DFT-PBEsol run on LiCaScF6 (#143) (remark: doubtful) finished: me* = 4.33 m_e